| Compound | Space group | Case | Functional | Mass per unit volume [g cm⁻³] | N(EF) [per eV per atom] |
|---|---|---|---|---|---|
| IrI₃F₂ | P2/m | no spin | rev-vdW-DF2 | 6.71 | 0.028 |